First-principles data

clean C54-TiSi2(001) surface, reaction SiMe3(NMe2) → SiMe3* + NMe2* (with further changes of bonds; SiMe3(NMe2) = (dimethylamino)trimethylsilane), 1.57 nm² supercell, gas pressure 10 Pa | transition-state theory on rev-vdW-DF2//r2SCAN+rVV10 (remark: this method missed its lab check on sticking probabilities; includes a rearrangement of the surface; the slab has a lower form) | log10 of the rate constant of the reaction from the adsorbed state in s⁻¹ (250 °C) 4.1
otherwise adsorbate-free GaN(10-10) surface, reaction N2H4(g) + H* → N2H3* + H2(g) (exchange with a surface group; the molecule's H atom bonds to the surface group's H atom, and the rest of the molecule stays on the surface) at a surface Ga atom, lateral cell area of 1.32 nm² | transition-state theory on ωB97M-V//r2SCAN+rVV10 (remark: not checked against measurements; the barrier may be largely the molecule's release from another site) | log10 of the rate of crossing the barrier in s⁻¹ (from the gas at 1 Torr, per free site, 700 °C) 0.5 | log10 of the rate of crossing the barrier in s⁻¹ (from the gas at 1 Torr, per free site, 900 °C) 0.7 | log10 of the rate of crossing the barrier in s⁻¹ (from the gas at 1 Torr, per free site, 1100 °C) 0.8 | log10 of the rate constant of crossing the barrier in s⁻¹ (from the adsorbed state, 700 °C) 2.0 | log10 of the rate constant of crossing the barrier in s⁻¹ (from the adsorbed state, 900 °C) 4.0 | log10 of the rate constant of crossing the barrier in s⁻¹ (from the adsorbed state, 1100 °C) 5.4
Ti_3 cluster on monolayer WS2, most stable isomer not lying flat on the surface | r2SCAN+rVV10 | shortest Ti-Ti distance within the cluster 2.41 Å | shortest distance to a surface S atom 2.28 Å | net Bader charge on the cluster 1.60 e | net Hirshfeld spin moment on the cluster 3.8 μB | adhesion energy against the free cluster frozen in this shape (positive if bound) 3.12 eV
3C-SiC (F-43m), Ni on C's site, neutral, 1e20 defects/cm³ | PBEsol (partly with r2SCAN force constants) + T-matrix and Boltzmann transport (remark: the same calculation in r2SCAN missed its lab check; from a small supercell, whose images affect the defect strongly; the force constants are rough) | mean phonon-defect scattering rate from the force-constant change alone (2 THz) 19 ns⁻¹ | mean phonon-defect scattering rate from the force-constant change alone (3 THz) 520 ns⁻¹ | mean phonon-defect scattering rate from the force-constant change alone (4 THz) 310 ns⁻¹ | mean phonon-defect scattering rate from the force-constant change alone (6 THz) 230 ns⁻¹ | mean phonon-defect scattering rate from the force-constant change alone (8 THz) 170 ns⁻¹ | mean phonon-defect scattering rate from the force-constant change alone (12 THz) 150 ns⁻¹
intact O2 molecule in the interstitial space of amorphous In–Ga–Zn oxide (In/Ga/Zn = 1/3/6), at a site next to a void, relaxing in charge state 0 to triplet O2 with one O–Zn bond of 2.32 Å and the other O not bonded to any metal, Fermi level at the CBM, relative to O2 gas | HSE06 (relaxed in HSE06) (remark: a learned potential made the glass; not checked against measurements, and a related check on crystals missed; without dispersion; one site in one model; includes a lasting rearrangement of the glass) | formation energy (charge -2) -0.85 eV
Si0.5Ge0.5(100)(2×1) with one Cl per dimer atom, after Cl-to-F exchange of 0.8 Cl/nm², removal of one surface atom as SiF(g), A = 1.23 nm² per surface cell | rev-vdW-DF2//r2SCAN+rVV10 (remark: not checked against measurements; an upper bound; one random arrangement of the alloy) | removal energy (at the easiest site found, with any ligands taken from the surface) 4.89 eV
ZnEt2 adsorbed on bare monoclinic ZrO2(-111), coverage 0.75 per nm², intact | RPA@PBEsol//r2SCAN+rVV10 (remark: not checked against measurements) | adsorption energy (negative if bound) -1.18 eV
one bromine atom on defect-free free-standing single-layer hexagonal BN | RPBE-D3(0) on r2SCAN+rVV10 geometries (remark: r2SCAN+rVV10 missed the one such barrier measured; bonds of the sheet break open; partly strain, at r2SCAN+rVV10's lattice constant) | energy relative to the free atom (at the transition state for passing through) 9.24 eV | energy relative to ½ Br2 (at the transition state for passing through) 10.35 eV
hexagonal ZnO (P6_3mc), (0001) I2 intrinsic stacking fault, n-type, carrier concentration 10×10²⁰ cm⁻³ | PBEsol on r2SCAN geometries (remark: not checked against measurements) | fault energy 43.9 mJ/m²
bare TiN(111), ending in Ti, surface Ti atom (bonded to 3 N; level with the surface's top heavy atom; one of 12 alike) | r2SCAN on r2SCAN+rVV10 geometries | Bader charge of Ti (ground state) 1.00 e | Bader charge of Ti (with the core hole, counting its charge) 0.59 e
first-order saddle point along the gas-phase silylation pathway from B(CH3)3 + SiH4 to CH3B(CH3)SiH3 + CH4, on the singlet surface | ωB97X-D3(BJ) | magnitude of the imaginary frequency 1003 cm-1 | B-H distance (additional bond between the two reactants) 1.26 Å | B-H Mayer bond order (additional bond between the two reactants) 0.34 | total Hirshfeld charge on the first reactant's atoms -0.08 e
w-Al0.75Sc0.25N:La with La at 8.33% of cation sites, (0001) growth plane, -3% biaxial strain, disorder represented by a single quasi-random Al32Sc12La4N48 supercell | LDA (remark: the same calculation in r2SCAN+rVV10 missed its lab check) | optical permittivity perpendicular to c 5.77 | optical permittivity along c 5.92
atomic fluorine occupying a subsurface interstice of aluminum/scandium-terminated Al3Sc(111), most favorable subsurface site in the top 2.15 Å for the most weakly adsorbed atom at a coverage of 10.3 F atoms per nm² (9 per supercell), the rest left on the surface | rev-vdW-DF2 | vibrational frequency of F in the fixed host (lowest of three modes) 234 cm⁻¹ | vibrational frequency of F in the fixed host (middle of three modes) 307 cm⁻¹ | vibrational frequency of F in the fixed host (highest of three modes) 348 cm⁻¹
amorphous InGaZnO4 (cooled at 3 K/ps), Zn atom (bonded to 4 O; 3.23 Å from the defect) at interstitial H (charge -1; as H on metal; nearest metals Zn at 1.7 Å, Zn at 1.9 Å, In at 2.2 Å, Ga at 2.7 Å and Ga at 3.1 Å) | r2SCAN (remark: not checked against measurements; a learned potential made the glass; usually not the lowest form at this charge; includes a lasting rearrangement of the glass; without the cell's charged background, about 0.2 eV higher per unit of positive charge; with the core hole its sign may differ) | initial-state Zn 1s binding-energy shift (relative to its element's mean in the defect-free film) -0.54 eV | initial-state Zn 1s binding-energy shift (relative to the same atom without the defect) 0.09 eV
amorphous SiO2 with 4.1 OH groups/nm², C atom (in C3H7Cl2Si; bonded to 2 H, C and Si) of the adsorbed product of the step O-H* + Si(nPr)Cl3 → O-Si(nPr)Cl2* + HCl, coverage = 0.69/nm2 | HSE06 ΔSCF on r2SCAN+rVV10 geometries (remark: not checked against measurements; one small patch, and a learned potential made the glass; the surface is metastable, as it has a lower form; the product may have lower forms) | core-level C 1s binding-energy shift (relative to C bonded to 2 H, C and Si in gaseous Si(nPr)Cl3) -0.53 eV
FeB-type HfSi | r2SCAN+SOC + Boltzmann transport (remark: the same calculation in r2SCAN missed its lab check) | phonon-limited resistivity at 373 K (along a) 31.7 μΩ cm | phonon-limited resistivity at 373 K (along b) 28.2 μΩ cm | phonon-limited resistivity at 373 K (along c) 36.8 μΩ cm | phonon-limited resistivity at 373 K (averaged over directions) 31.8 μΩ cm
gas-phase dissociation MoCl3(PMe3)2 → MoCl3(PMe3) + PMe3 | B2GP-PLYP-D3(BJ)//ωB97X-D3(BJ) (remark: not checked against measurements; a ground state's spin is unsure) | bond dissociation energy at 0 K 1.65 eV
β-Ga2O3 (C2/m), Cr_{Ga} defect, Ga_oct site, q = 0, total spin moment 3 μB per defect, 1×10²⁰ defects cm⁻³ | PBEsol (partly with r2SCAN force constants) + T-matrix and Boltzmann transport (remark: the same calculation in r2SCAN missed its lab check; leaves out scattering by the defect's spin or reorientation; the longest shear waves are probably too slow) | mean phonon-defect scattering rate from the mass change alone (1 THz) 0.0059 ns⁻¹
anatase TiO2 (I41/amd), vacancy of Ti, charge -1, spin 1/2, about Cs symmetry, nucleus: O with 1 O at 1.31 Å and 1 Ti at 2.04 Å, part of the defect and with the most spin | PBEsol on HSE06 geometries (remark: this charge is never the stable one; the state is in doubt) | isotropic ¹⁷O hyperfine coupling a -16.1 MHz | axial ¹⁷O hyperfine coupling b (A∥ = a + 2b) -87.8 MHz | net spin on the atom (in its Voronoi cell) 0.519 electrons
CNH2 adsorbed on the Hf/N termination of HfN(100) | rev-vdW-DF2 (remark: the program warned about an electronic state) | net Bader charge on the adsorbate -0.59 e | work function change on adsorption (one adsorbate per 1.03 nm²) -0.15 eV | highest harmonic wavenumber of the adsorbate 3368 cm-1
outward N diffusion at Cu(100), N_sub → N_ads at 1.7 atoms nm⁻², minimum-energy sites, subsurface site taken within the first 2.15 Å | r2SCAN+rVV10 on rescaled rev-vdW-DF2 geometries | overall barrier (without zero-point energy) 0.09 eV
the gas-phase ion-pair formation e⁻ + ReO2(OMe) → ReO2⁻ + OCH3⁺ (rearranged) + e⁻ | r2SCAN-D4//ωB97X-D3(BJ) (remark: not checked against measurements) | thermochemical threshold energy at 0 K 9.87 eV
gaseous CF3OCF=CF2⁻, doublet, anion of: perfluoro(methyl vinyl ether) | ωB97X-D3(BJ) | zero-point energy 0.958 eV
the gas-phase dissociation SiOCl⁺ → SiCl⁺ + O | ωB97M-V//ωB97X-D3(BJ) (remark: not checked against measurements) | dissociation energy at 0 K 3.40 eV
gaseous Se(OH)(OiPr), name: hydroxo(isopropoxo)selenium | PBE0-D3(BJ)//ωB97X-D3(BJ) (remark: not checked against measurements; the ion is at best metastable) | adiabatic ionization energy 8.10 eV
dissociation of adsorbed BHCl into adsorbed BH and Cl on Mo(110) | rev-vdW-DF2 (remark: not checked against measurements) | reaction energy (each species adsorbed separately) -0.81 eV
AlFI2* → AlI2* + F* on Al/Co-terminated CoAl(110) | harmonic transition-state theory on r2SCAN+rVV10//rev-vdW-DF2 (remark: the same calculation in rev-vdW-DF2 missed its lab check on barriers; an adsorbate has partly split; the energy of spin polarization is rev-vdW-DF2's; the barrier may be too low, as DFT didn't follow the whole path; the slab's lower magnetic state isn't used) | log10 of the forward rate constant in s⁻¹ (200 °C) -8.3 | log10 of the forward rate constant in s⁻¹ (300 °C) -4.5 | log10 of the forward rate constant in s⁻¹ (400 °C) -1.9
amorphous Al2O3 with 7.2 OH/nm², reaction InMe3 → InC2H6* + CH3* (InMe3 = trimethylindium), 1.11 nm² supercell, gas pressure 10 Pa | transition-state theory on r2SCAN+rVV10 (remark: this method missed its lab check on sticking probabilities; includes a surface proton's move; one patch of a glass that a learned potential made; the slab has a lower form) | log10 of the prefactor of the reaction from the adsorbed state in s⁻¹ (250 °C) 12.0 | log10 of the rate constant of the reaction from the adsorbed state in s⁻¹ (250 °C) 8.7
α-Ti (P63/mmc), Ge migration by the vacancy mechanism, path: the lowest for long-range travel within one plane, on Ti's site, paired with a vacancy of Ti | RPBE (remark: a rival form or path lies close; the same calculation in PBEsol missed its lab check) | migration volume (positive if pressure raises the barrier) 3.4 Å³ | slope of the migration barrier with tensile biaxial strain in the (001) plane -74 meV/% | slope of the migration barrier with tensile strain under uniaxial stress along [100] (minimum over orientations) -56 meV/% | slope of the migration barrier with tensile strain under uniaxial stress along [100] (maximum over orientations) 45 meV/%
perovskite compound BaZrO3, (001) film at +3% biaxial strain, space group Ima2, pseudocubic axes a ≤ b | PBEsol on r2SCAN+rVV10 geometries (remark: this method missed its lab check; its symmetry isn't settled) | optical permittivity along a 4.93 | optical permittivity along b 4.93 | optical permittivity along c 4.97
hcp Ru (10-12)[1-210] symmetrical tilt grain boundary containing Co, occupying Ru lattice sites, 2.92 solutes per nm² | r2SCAN + Landauer transport (remark: this method missed its lab check on pure metals' clean boundaries; what a magnetic solute adds depends strongly on the functional; the functionals differ on the solute's moment; may not be converged) | specific resistance added to the clean boundary's -0.035 fΩ m² | specific resistance 0.509 fΩ m² | mean electron reflection probability 47.0 % | Landauer conductance per area 0.9223 ×10¹⁵ S/m²
the reaction CCHCHCO* → CHCHC* + CO* on Rh(211) | r2SCAN+rVV10//rev-vdW-DF2 (remark: not checked against measurements; the slab's lower magnetic state isn't used) | reaction energy (each species adsorbed separately) -1.10 eV